Calculated properties

At the r2SCAN+rVV10 level, Sn4Sb2AsSe in Fmm2, #42 shows a Fermi-level DOS including spin-orbit effects of 0.30 per eV per atom.
According to r2SCAN meta-GGA, Ru2Y2Si2B in C2/m, #12 has a minimum Ru–B interatomic distance of 1.94 Å, a minimum Ru–Si interatomic distance of 2.37 Å and a minimum Y–B interatomic distance of 2.69 Å.
According to r2SCAN meta-GGA, Zr5Ge2As2 in Cmce, #64 has an occupation n_4d per Zr atom of 3.1, a centroid of the occupied Zr 4d PDOS (EF = 0) of -2.37 eV, an occupation n_4s per Ge atom of 1.3, a centroid of the occupied Ge 4s PDOS (EF = 0) of -9.39 eV, an occupation n_4p per Ge atom of 3.0 and a centroid of the occupied Ge 4p PDOS (EF = 0) of -3.31 eV.
At the r2SCAN meta-GGA level, WTa5 in C2/m, #12 shows a principal component of the electric field gradient at the tungsten site of 3.92 ×10²¹ V/m² and a η of the EFG at W of 0.23.